First-principles data

formula	symmetry	case	functional	remark	surface energy γ [J/m2]
Al$_{3}$Ir$_{2}$ (10$\bar{1}$0)	P$\bar{3}$m1, no. 164	-	r2SCAN	-	1.76
NiScB$_{2}$ (101)	Pnma, no. 62	non-spin-polarized	r2SCAN	-	1.98
AlCu$_{2}$Zr$_{2}$ (041)	Cmmm, no. 65	-	r2SCAN	-	1.73
Ti₅AuN₄(101̄6)	P6₃/mmc, #194	-	PBEsol	-	2.09
Al$_{11}$La (110)	I4$_{1}$/amd, no. 141	-	r2SCAN	-	0.93
FeSc$_{6}$Sb$_{2}$ (10$\bar{1}$0)	P$\bar{6}$2m, no. 189	-	r2SCAN	-	1.06
Ag$_{7}$Te$_{2}$Se$_{2}$ (100)	Cm, no. 8	-	r2SCAN	-	0.23
BiCu3Ni4O12	Im-3	(211) surface	r2SCAN	-	1.35
ZnIn2As2Se	Imm2	(100) surface	r2SCAN	-	0.55
ZrIn$_{31}$Te$_{16}$S$_{32}$ (20$\bar{1}$)	Cm, no. 8	-	r2SCAN+rVV10	-	0.50
Mo$_{8}$Sc$_{15}$LaO$_{48}$ (100)	Fmm2, no. 42	-	r2SCAN	-	0.87
half-Heusler ScPdBi	F-43m	(331) surface	r2SCAN+rVV10	may be polar	1.48